{"formula": "4H(b)-TaSe2", "case": "C_Se (site 2 of 2), 1-in-24 replacement", "xc": "MS-PBEl", "electronic DOS in a window of about ±0.4 eV centered on the Fermi energy [states/eV per atom]": 0.488}